DFT results

At the DFT-PBEsol level, FeLi$_{2}$O$_{3}$ [No. 12] (-2% (001) biaxial strain) (remark: doubtful: the average over energy may be far from the value at the Fermi level itself, and can even change the other way) shows a spin polarization ratio near the Fermi energy of -99.66 %.
According to DFT-PBE, Mn$_{2}$LiNaS$_{4}$ [No. 25] (+0.5% (001) biaxial strain) (remark: not the ground state; doubtful) has a spin polarization ratio near the Fermi energy of 70.32 %.
At the DFT-PBEsol level, an atomically thin sheet of VS$_{2}$ (ε$_{yy}$ = +3%, other strain components zero, y in-plane and ⊥ shortest lattice vector) shows a spin polarization ratio near the Fermi energy of -19.34 %, a largest single-site spin moment (m$_{max}$) of 0.725 Bohr magnetons, an E$_{strained}$ − E$_{unstrained}$ of 7.760 meV per atom and a σ$_{2D}$ (uniaxial, tensile positive) of 2.979 N/m.
At the DFT-PBEsol level, CePd2Ga2 [P4/nmm] (-0.75% biaxial strain in the (110) plane) shows a spin polarization ratio near the Fermi energy of 46.00 %, a largest single-site spin moment (m$_{max}$) of 0.575 Bohr magnetons, an E$_{strained}$ − E$_{unstrained}$ of 0.344 meV per atom and a ⟨σ$_{∥}$⟩ (tension positive) of -0.410 GPa.
According to revTPSS, PdMn [No. 221] (remark: not the ground state; doubtful) has a spin polarization ratio near the Fermi energy of -38.78 %.
According to DFT-PBE, Ba2ZrRuO6 [P4/mmm] (remark: doubtful) has a spin polarization ratio near the Fermi energy of -48.13 % and a largest single-site spin moment (m$_{max}$) of 1.469 Bohr magnetons.
According to DFT (LDA), Mn$_{3}$VO$_{8}$ [No. 166] (remark: doubtful: the average over energy may be far from the value at the Fermi level itself, and can even change the other way) has a spin polarization ratio near the Fermi energy of 4.47 %.
According to DFT (LDA), L12 NiPt$_{3}$ [No. 221] (remark: doubtful) has a spin polarization ratio near the Fermi energy of -31.92 %.
At the DFT-PBEsol level, SnGa$_{2}$Co$_{6}$Mn$_{3}$ [No. 164] (in the unit cell of Mn$_{3}$Co$_{6}$Ga$_{2}$Ge) (remark: doubtful: the average over energy may be far from the value at the Fermi level itself, and can even change the other way) shows a spin polarization ratio near the Fermi energy of 61.18 %.
At the PBE+D3(BJ) level, V$_{3}$S$_{4}$Se$_{2}$ [No. 164] (uniaxial strain ε = +1% along [11$\bar{2}$0]) shows a spin polarization ratio near the Fermi energy of 1.01 %, a largest single-site spin moment (m$_{max}$) of 0.455 Bohr magnetons, an E$_{strained}$ − E$_{unstrained}$ of 0.520 meV per atom and an axial stress under uniaxial loading (tensile positive) of 1.397 GPa.
According to DFT-PBE, Sr2RuZrO6 [P4/mmm] (at 8 GPa) (remark: doubtful) has a spin polarization ratio near the Fermi energy of -26.19 % and a largest single-site spin moment (m$_{max}$) of 1.327 Bohr magnetons.
At the DFT-PBE level, Pb2FeNbO6 [P4/mmm] (+2.4% biaxial strain in the (001) plane) (remark: not the ground state) shows a spin polarization ratio near the Fermi energy of -39.37 %, a largest single-site spin moment (m$_{max}$) of 3.488 Bohr magnetons, an E$_{strained}$ − E$_{unstrained}$ of 11.50 meV per atom and a ⟨σ$_{∥}$⟩ (tension positive) of 5.748 GPa. Experiment gives unstrained PbFe0.5Nb0.5O3 (alloy, rhombohedral perovskite, R3) an ordered moment of 0.8 μB (polycrystal, for Fe, 77 K, neutron diffraction).
At the DFT-PBEsol level, CoMgTi4O8 [F-43m] shows a spin polarization ratio near the Fermi energy of -30.37 %.
At the DFT (LDA) level, FeCoB [Ima2] shows a spin polarization ratio near the Fermi energy of -29.33 % and a largest single-site spin moment (m$_{max}$) of 1.733 Bohr magnetons.
At the DFT-PBEsol level, Ru$_{2}$CaSrO$_{6}$ [No. 123] (at a pressure of 12 GPa) shows a spin polarization ratio near the Fermi energy of 8.71 %.
At the DFT-PBE level, rhombohedral FeBiO$_{3}$ (-1.5% (0001) biaxial strain) (remark: not the ground state) shows a spin polarization ratio near the Fermi energy of -50.14 %, a largest single-site spin moment (m$_{max}$) of 3.186 Bohr magnetons, an E$_{strained}$ − E$_{unstrained}$ of 4.830 meV per atom and a ⟨σ$_{∥}$⟩ (tension positive) of -3.458 GPa. Experiment gives unstrained FeBiO3 (R3c) an ordered moment of 3.8 μB (for Fe, approximate).
According to DFT (LDA), CuNaK$_{3}$Cl$_{6}$ [No. 166] (remark: doubtful: the average over energy may be far from the value at the Fermi level itself, and can even change the other way) has a spin polarization ratio near the Fermi energy of -28.44 %.
According to WC, VInSrO$_{4}$ [No. 107] (at a pressure of 7.5 GPa) has a spin polarization ratio near the Fermi energy of 26.70 % and a largest single-site spin moment (m$_{max}$) of 0.890 Bohr magnetons.
According to DFT-PBEsol, B2 CuTi [No. 221] (initial space group P4/mmm) (remark: doubtful) has a spin polarization ratio near the Fermi energy of -4.42 %.
At the vdW-DF-C09 level, CaCu5-type Ni$_{5}$La (+3% (11$\bar{2}$0) biaxial strain) (remark: doubtful: the smearing may have much effect on the result) shows a spin polarization ratio near the Fermi energy of -18.01 % and a largest single-site spin moment (m$_{max}$) of 0.233 Bohr magnetons.
According to DFT-PBEsol, CoSi$_{2}$ [No. 123] (remark: doubtful) has a spin polarization ratio near the Fermi energy of -19.03 %.
According to DFT-PBE, cubic perovskite RuBaO$_{3}$ [No. 221] has a spin polarization ratio near the Fermi energy of 0.81 %.
At the DFT-PBEsol level, SnCdCu$_{2}$O$_{4}$ [No. 164] (+0.5% (10$\bar{1}$0) biaxial strain) shows a spin polarization ratio near the Fermi energy of -35.39 %, a largest single-site spin moment (m$_{max}$) of 0.177 Bohr magnetons, an E$_{strained}$ − E$_{unstrained}$ of 0.372 meV per atom and a ⟨σ$_{∥}$⟩ (tension positive) of 0.965 GPa.
According to DFT-PBEsol, MnPt$_{2}$Ni$_{3}$ [No. 123] has a spin polarization ratio near the Fermi energy of -17.21 % and a largest single-site spin moment (m$_{max}$) of 3.338 Bohr magnetons.